According to DD-r2SCANH, Ba3MnSn2O9 [P-3m1] has a calculated largest E_g near the Fermi energy of 2.117 eV, a calculated gap between the highest occupied and lowest unoccupied levels of 2.117 eV and a maximum local spin moment of 2.936 μ_B.
According to HSE06, Se on the N site in Ga4NP2As [Pm] (1 in 4) (remark: doubtful: it includes the strain energy of another functional's geometry) has a substitution energy of -1.0 eV.
At the HSE06 level, a neutral vacant Pt site (10-fold site) in LaPt3Sn [P4mm] (30-atom cell) shows a density of states within about 0.4 eV of the Fermi energy of 0.371 states/eV per atom.
At the rVV10 level, magnesium diiodide [R-3m] shows an electron effective mass of 0.62 m0.
At the r²SCAN level, the (001) facet of CaRhP [P2_13] (12.3 Å film) shows a mean nearest-neighbour distance of 2.465 Å, a height difference between the highest and lowest nuclei in the film of 11.26 Å and a shortest interatomic contact of 2.196 Å.
At the rVV10 level, Sn substituting for Sb (site 6 of 6) in Sb6Se2Te7 [P1] (1 in 12) shows a substitution energy of -0.2 eV.
At the MACE-MPA-0+D3(BJ) (machine-learned potential) level, a neutral P-on-Sb antisite in Al7P4Sb3 [R3] (42-atom cell, from the pure elements) shows a formation energy of -0.9 eV.
According to rMS-RPBEl, Ga substituting for Al in La3Al2 [P4/mbm] (25% Ga) has a density of states within about 0.4 eV of the Fermi energy of 1.180 states/eV per atom.
According to LDA, the (100) facet of SrAu2Zn2 [P4/nmm] (9.0 Å film) has a work function φ of 3.4 eV.
At the rev-vdW-DF2 level, Sb on the Sn site (next to 2 S and 4 Se) in HfSnSSe3 [P2/m] (1 in 4) shows a substitution energy of 0.4 eV.
At the PBEsol level, the (100) facet of LaNi2SbN [Cmcm] (7.5 Å film) shows a density of states within about 0.2 eV of the Fermi energy of 0.692 states/eV per atom.
In experiments on Zn2SnO4 (Fd-3m), the electron affinity is 4.1 eV. At the SCAN+rVV10 level, the (110) facet of dizinc stannate [Cmmm] (4.8 Å film) shows an electron affinity (EA) of 4.2 eV.